{"formula": "C₂H₆Hg", "sg": "P2₁/c", "xc": "rVV10", "electron band mass [m_0]": 0.79}
{"formula": "PbTa₂", "sg": "I4/mmm", "xc": "r²SCAN+SOC", "ΔE_f [eV/atom]": 0.28}
{"formula": "CrMn₂SiS₆", "sg": "R3", "xc": "r²SCAN", "theoretical density [g/cm³]": 3.607, "average nearest-neighbor distance ⟨d_NN⟩ [Å]": 2.365, "unit-cell edge length a [Å]": 6.095, "unit-cell parameter c [Å]": 16.41, "mean bond length between the Si site and its 6 nearest neighbours [Å]": 2.341}
{"formula": "Zn₃SeTe₂", "sg": "C222", "xc": "r²SCAN", "average volume per atom [Å3/atom]": 24.1}
{"formula": "PtZnLu₂O₆", "sg": "C2/m", "xc": "HSE12s", "calculated min. direct gap [eV]": 3.949}
{"formula": "pyrite-type GeN₂", "case": "uniaxially strained by -1% along [111]", "xc": "HSE", "calculated band gap [eV]": 4.10}
{"formula": "AgPd₈", "sg": "I4/mmm", "case": "biaxial ε_∥ = +1.2%, (001) plane", "xc": "r²SCAN", "near-Fermi-level density of states (DOS, window half-width ≈ 0.2 eV) [states/eV per atom]": 1.685, "strain energy per atom [meV/atom]": 1.794, "average of the two in-plane principal stresses (tension taken as positive) [GPa]": 1.310}
{"formula": "Sn₆V₂Nb", "sg": "C222", "xc": "optB88-vdW", "total magnetic moment per atom [μ_B/atom]": 0.18}